Computed values

We ran PBEsol on Pb₄MgSe₂Te₃ in No. 160 and found that its volume is 29.8 Å³/atom.